First-principles data

amorphous oxide with a metal composition of In:Ga:Zn = 3:1:1, O atom (bonded to 2 In and 1 Zn; 3.32 Å from the defect) at an O vacancy with one H 2.2 Å away (charge -1; as H on metal; the missing O was bonded to 2 In and 1 Zn; the metals nearest to the vacant site are In at 1.6 Å, Zn at 1.7 Å, In at 2.4 Å, Ga at 3.3 Å and In at 3.5 Å) / LAK on r2SCAN geometries (remark: such values missed their lab check; a learned potential made the glass; it may ionize in a larger cell; metals trap two of the electrons, and in HSE06 such forms are almost never as stable as charge +1) / ¹⁷O quadrupole coupling constant (C_Q) 4.86 MHz
Ga_Ru in the outermost atomic layer of Ru(10-11) / BEEF-vdW on rescaled rev-vdW-DF2 geometries (remark: the same calculation in rev-vdW-DF2 missed its lab check on pure metals) / substitution energy E_sub with GaH3 gas minus 3/2 H2 as the Ga reservoir and solid Ru as the Ru reservoir -2.92 eV / E_segr from a like site at 4.4 Å depth to this site (negative if exothermic) -1.48 eV
Mg-doped Ge (Fd-3m, 6.8×10²⁰ cm⁻³, 1.56 at.% substitutional Mg), neutral dopants in a periodic supercell, undoped r2SCAN lattice parameters, without SOC, CBM taken at L / HSE06 on r2SCAN geometries (remark: this method missed its lab check; the band edge that is followed isn't the host's outermost in this method) / calculated ΔEg (undoped host, same hole density, jellium background) -0.029 eV
gas-phase formation of V(OOH)Cl3 and HCl from VCl4 and H2O2 by protonolysis / transition-state theory with Eckart tunneling on ωB97M-V//ωB97X-D3(BJ) (remark: this method missed its lab check on rates) / log10 of the per-collision reaction probability at 100 °C in the high-pressure limit -8.3 / log10 of the per-collision reaction probability at 200 °C in the high-pressure limit -7.6 / log10 of the per-collision reaction probability at 300 °C in the high-pressure limit -7.1 / log10 of the per-collision reaction probability at 400 °C in the high-pressure limit -6.7
Be-doped Si (Fd-3m, 3.9×10²⁰ cm⁻³, 0.781 at.% substitutional Be), neutral dopants in a periodic supercell, undoped r2SCAN lattice parameters, without SOC / LAK on r2SCAN geometries (remark: the same calculation in HSE06 missed its lab check) / calculated ΔEg (undoped host, same hole density, jellium background) 0.016 eV / optical effective mass for the same hole doping modelled by a uniform neutralising background instead of dopants 0.382 m₀ / bare plasma frequency ωp of the pristine host at equal hole density in a uniform neutralising background 1.67 eV
RuCp2 adsorbed on bare Ti(0001), adsorbed as the whole molecule, 0.84 per square nanometre / rev-vdW-DF2 (remark: the program warned about an electronic state; partly dissociated, with a bond stretched by over 18%) / shortest Ru-Ti bond length between adsorbate and surface 2.22 Å
Si(110) slab with H atoms on the remaining surface sites, band of the Si-H stretch of SiH bonded to three Si (one mode per cell) at the reacting site before the step Cl* + H* → HCl(g) (at two top atoms that face each other across a trough (Ge-Cl and Ge-H)), supercell cross-section 1.3 nm² / rev-vdW-DF2 (remark: not checked against measurements) / out-of-plane IR intensity per cell 4.8 km/mol
S-covered (7.7 per nm²) rearranged C54-TiSi2(001), starting from the bare surface, removal of one surface atom as SiS(g), 1.57 nm^2 surface supercell / RPBE//r2SCAN+rVV10 (remark: not checked against measurements; a rebuilt layer, which a real surface needn't reach; an upper bound) / E_rem, lowest value among the sites found, any ligands sourced from the surface 2.17 eV
amorphous oxide with a metal composition of In:Ga:Zn = 1:2:1, O atom (bonded to 1 In, 1 Ga and 2 Zn at 1.88 to 2.37 Å), melt-quench model no. 5, without defects / r2SCAN (remark: such values missed their lab check; a learned potential made the glass) / ¹⁷O quadrupole coupling constant (C_Q) -2.54 MHz / asymmetry parameter of the nuclear quadrupole interaction 0.79
TiN/o-Hf0.5Zr0.5O2/TiN stack in short circuit ((001)-oriented Pca2_1 film, Ti-terminated (111) electrodes), 8 cation planes thick, ordered alloy, rock-salt TiN strained to fit the film, abrupt single-domain model, polarization counted from cubic fluorite, with Nb in place of all the outermost cations and 1/2 O added for each outermost cation at its top interface / TASK on r2SCAN+rVV10 geometries (remark: not checked against measurements) / interface-averaged electron Schottky barrier in the up-polarized state minus that in the down-polarized state 0.22 eV
6-atom Nb cluster on the bare m-HfO2(-111) surface, before reaction with the surface / rev-vdW-DF2 (remark: the same calculation in r2SCAN+rVV10 missed its lab check; the flat form isn't level) / ΔE(upright or heaped − flat-lying) -0.98 eV
unpassivated (110) face of rutile-structured TiO2, ordered monolayer of the thiol C11H24OS (R-SH → RS* + H*, R = 11-hydroxyundecyl, H* on a surface anion), areal density 5.23 nm⁻², 2-molecule supercell / r2SCAN+rVV10 on rev-vdW-DF2 geometries (remark: not checked against measurements; sensitive to the slab's thickness; not every molecule is bonded to the surface; protons moved, so the layer isn't quite the equation's product) / reaction energy per molecule relative to the uncoated surface and gas-phase molecules (negative = favorable) -1.65 eV
amorphous gallium-zinc oxide (5:1 Ga:Zn), O atom (of a hydroxyl; neighbours Ga at 1.87 Å (which has 4 O), Ga at 2.19 Å (5 O); H at 0.972 Å; 0.97 Å from the defect) at interstitial H (charge +1; as a hydroxyl; nearest metals Ga at 2.3 Å, Ga at 2.8 Å, Ga at 2.9 Å, Zn at 2.9 Å and Ga at 3.1 Å) / r2SCAN with a full core hole (remark: such values missed their lab check; a learned potential made the glass) / change in oxygen K-edge X-ray absorption onset energy from that of the same atom without the defect 1.33 eV / O K-edge NEXAFS centroid shift referenced to the same atom without the defect 0.72 eV
amorphous In-Zn oxide (In:Zn = 5:1), In atom (bonded to 6 O; 3.44 Å from the defect) at an O vacancy holding one H (charge +1; as H on metal; the missing O was bonded to 3 In and 1 Zn; nearest metals In at 2.1 Å, In at 2.2 Å, In at 2.6 Å, Zn at 3.3 Å and In at 3.4 Å) / r2SCAN (remark: not checked against measurements; a learned potential made the glass; without the cell's charged background, about 0.2 eV higher per unit of positive charge; with the core hole its sign may differ) / In 1s binding energy shift without final-state effects, relative to the In average in the defect-free film 0.21 eV / In 1s binding energy shift in the initial-state approximation, relative to the same atom without the defect 0.04 eV
amorphous In-Ga oxide (In:Ga = 1:2), Ga atom (with a share of the trapped electrons; neighbours O at 1.78, 1.93 and 1.94 Å; nearest metal Ga at 2.39 Å; 2.5 Å from the defect) at an O vacancy holding one H (charge -1; as H on metal; the missing O was bonded to 3 Ga; nearest metals Ga at 1.9 Å, Ga at 2.2 Å, Ga at 2.5 Å, Ga at 2.5 Å and Ga at 2.9 Å) / LAK ΔSCF on r2SCAN geometries (remark: not checked against measurements; a learned potential made the glass; metals trap two of the electrons, and in HSE06 such forms are almost never as stable as charge +1; includes a lasting rearrangement of the glass; without the cell's charged background, about 0.2 eV higher per unit of positive charge) / Ga 2p core-level binding energy shift relative to the Ga average in the defect-free film -0.87 eV
amorphous oxide with a metal composition of In:Ga:Zn = 2:1:2, In atom (with a share of the trapped electrons; neighbours O at 2.20, 2.21, 2.28, 2.36 and 2.38 Å; nearest metal In at 2.85 Å; 2.12 Å from the defect) at an O vacancy holding one H (charge -1; as H on metal; the missing O was bonded to 2 In and 2 Zn; nearest metals In at 2.0 Å, Zn at 2.0 Å, In at 2.1 Å, Zn at 2.3 Å and Ga at 3.4 Å) / LAK on r2SCAN geometries (remark: such values missed their lab check, which had only other elements; a learned potential made the glass; it may ionize in a larger cell; metals trap two of the electrons, and in HSE06 such forms are almost never as stable as charge +1) / quadrupole coupling constant C_Q of ¹¹⁵In -259 MHz / asymmetry parameter of the nuclear quadrupole interaction 0.77
GaN, H in an interstitial position next to a substitutional Mn impurity at the Ga site, global-minimum configuration found for each charge state / r2SCAN (remark: not checked against measurements) / relaxation volume (charge state +1, electron reservoir at the VBM) 7.4 Å³ / ΔV_rel (q = +1, EF = EC) 13.2 Å³ / slope of defect formation energy vs. (001) biaxial tensile strain, charge state +1, Fermi level at VBM -128 meV/% / strain sensitivity of the defect formation energy under [100] uniaxial tensile stress, signed minimum over orientations (q = +1, Fermi level at VBM) -89 meV/% / maximum strain derivative of the defect formation energy over orientations, uniaxial tension along [100], charge state +1, Fermi level at the VBM -21 meV/%
O interstitial in amorphous In-Zn-O (In:Zn = 1:3), where, in charge state 0, a peroxide bond joins an O lying 1.98 and 2.00 Å from two Zn atoms to an O lying 1.99 Å from Zn and 2.14 Å from In / HSE06 (remark: a learned potential made the glass; not checked against measurements, and a related check on crystals missed; the RPA puts such levels lower in energy; one site in one model; includes a lasting rearrangement of the glass) / E_CBM - E(0/−2) 0.54 eV
TiN/o-ZrO2/TiN stack in short circuit ((001)-oriented Pca2_1 film, Ti-terminated (111) electrodes), 8 cation planes thick, rock-salt TiN strained to fit the film, abrupt single-domain model, polarization counted from cubic fluorite, with 1/2 O removed and 1/2 N added for each outermost cation at its top interface, polarized toward the top interface / r2SCAN+rVV10 (remark: not checked against measurements) / mid-film strain along the film normal, referenced to bulk with identical in-plane lattice constants 0.2 % / mean out-of-plane polar cation–anion displacement δz in the bulk crystal 0.29 Å
Ir(acac)3* -> Ir(CH3C(O)CC(CH3)O)(acac)2* + H* on Ir(211), CH3 precoverage 5.5 per nm², 1.82 nm² cell, acac: acetylacetonate / rev-vdW-DF2 (remark: this method missed its lab check on clean surfaces' barriers) / forward activation barrier from the adsorbed reactant 0.93 eV / coverage-induced shift of the transition-state energy from its clean-surface value, both relative to the gas phase 2.46 eV
amorphous Ga-Zn oxide (Ga:Zn = 1:1), Ga atom (bonded to 4 O; 3.42 Å from the defect) at interstitial H (charge +1; as a hydroxyl; nearest metals Ga at 2.4 Å, Zn at 2.4 Å, Ga at 2.7 Å, Ga at 2.7 Å and Zn at 2.9 Å) / r2SCAN (remark: such values missed their lab check; a learned potential made the glass; includes a lasting rearrangement of the glass) / NQCC C_Q for Ga-71 22.6 MHz / asymmetry parameter of the nuclear quadrupole interaction 0.52
hydroxylated monoclinic ZrO2(001), with 7.5 bridging OH per nm², band of the rock of CH3 bonded to Si (mixed with the antisymmetric Si-C stretch of CH3 bonded to Si; the 2nd highest in wavenumber of 3 such; 2 modes per cell) at the reacting site after the step O-H* + SiMe3(NMe2) → O-SiMe3* + HNMe2, 1.1 nm² cell / r2SCAN+rVV10 (remark: the product may have lower forms) / relative contribution of the named vibration to the band 64 %
lead adatom on copper (111) / r2SCAN+rVV10 (remark: this method missed its lab check on barriers) / Ea for hopping along the fast-diffusion direction 0.041 eV
AlSb (F-43m), Al-site Be in the core of the 30° Al-core Shockley partial, Burgers vector 1/6⟨112⟩, line along ⟨110⟩, glide plane (111), core structure: glide set, with its core atoms paired along the line, one defect per 17.5 Å of line / r2SCAN / distance between beryllium and its closest atom in the bulk, charge -1 2.50 Å / Löwdin charge of Be in the bulk, charge state -1 1.30 e
amorphous indium-gallium oxide (2:1 In:Ga), O atom (bonded to 3 In and 1 Ga; 3.59 Å from the defect) at an O vacancy with one H 4.4 Å away (charge +1; as H on metal; the missing O was bonded to 1 In and 2 Ga; the metals nearest to the vacant site are Ga at 2.1 Å, Ga at 2.5 Å, In at 2.7 Å, In at 3.1 Å and Ga at 3.2 Å) / r2SCAN (remark: not checked against measurements; a learned potential made the glass; without the cell's charged background, about 0.2 eV higher per unit of positive charge; with the core hole its sign may differ) / O 1s binding energy shift without final-state effects, relative to the O average in the defect-free film 0.51 eV / O 1s binding energy shift in the initial-state approximation, relative to the same atom without the defect 0.25 eV
zinc-blende ZnS(110), with one H2S for each top Zn, a third of them split into SH and H, band of the S-H stretch of hydrogen-bonded SH2 bonded to Zn (the lower in wavenumber of 2 such; one mode per cell) at the reacting site before the step S-H* + MoO2Cl2 → S-MoO2Cl* + HCl, 1.2 nm² cell / r2SCAN+rVV10 / bond length averaged over the stretching bonds 1.381 Å / Cartesian IFC between the bonded atoms in the bond direction 17.4 eV/Å² / H···S H-bond distance 2.19 Å
α-cristobalite SiO2(101) with a single-silanol surface concentration of 4.9 × 10¹⁴ cm⁻², reaction O-AlCl2* + H2 → O-AlHCl* + HCl (co-reactant's ligand exchange; following O-H* + AlCl3 → O-AlCl2* + HCl; the grafted Al is bonded to one O and one OH of the surface), slab area 1.63 nm² per cell / HSE06-D3(BJ)//r2SCAN+rVV10 / calculated E_LUMO − E_HOMO of the thin slab before the step (surface states counted) 7.32 eV / highest occupied orbital energy E_HOMO of the unreacted slab (vacuum level at zero) -9.05 eV / slab LUMO energy relative to vacuum before the reaction step -1.74 eV / calculated band gap of the thin slab at the transition state (surface states included) 6.65 eV / calculated E_LUMO − E_HOMO of the thin slab after the step (surface states counted, any volatile product removed) 6.98 eV / top of the slab's occupied states referenced to vacuum after the step once any gaseous product has left -8.55 eV
beta-Ga2O3, H in an interstitial position next to a substitutional N impurity at the O site, 3-coordinate O site, mean O–Ga bond length 1.87 Å, spin-only moments 1 μB (charge +1) and 0 μB (charge 0), charge 0 in a higher-lying local minimum / DD-r2SCAN (remark: one charge is never the lowest (negative U); the host also self-traps holes; such values missed their lab check) / spectral width of the emission at T = 0 K (h⁺ capture, initial q = 0) 0.57 eV
the reactant complex of the gas-phase protolysis W(NH2)Cl4 + NH3 → W(NH2)2Cl3 + HCl, doublet / ωB97X-D3(BJ) / H–Cl separation for the bond created by the reaction 2.66 Å / Mayer bond order of the new H–Cl bond made by the reaction 0.00
Al2SbAs (P-4m2), In on Al's site, an ordered alloy / r2SCAN+rVV10 / Bader charge of the In atom in charge state 0 0.68 e
hydrogen interstitial near the heterointerface of an amorphous La2O3 film on amorphous HfO2, 5.2 Å from interface 1 in a-HfO2, bonded to 1 O for q = +1 and to 3 Hf for q = -1 / HISS (remark: one site in one model; one charge is only metastable; the H stays a proton, with its electrons on the stack's own atoms; the same calculation in HSE06 missed its lab check) / (+1/0) charge transition level above the VBM of amorphous La2O3 5.36 eV
gaseous AsMe2(iPr), name: isopropyldimethylarsine / G0W0@ωB97X-D3(BJ)//ωB97X-D3(BJ) / binding energy of the occupied level numbered 1 from the HOMO, degenerate sets counted once 8.6 eV / binding energy of the occupied level numbered 2 from the HOMO, degenerate sets counted once 10.3 eV / binding energy of the occupied level numbered 3 from the HOMO, degenerate sets counted once 11.0 eV / binding energy of the occupied level numbered 4 from the HOMO, degenerate sets counted once 12.3 eV / binding energy of the occupied level numbered 5 from the HOMO, degenerate sets counted once 13.6 eV / binding energy of the occupied level numbered 6 from the HOMO, degenerate sets counted once 14.0 eV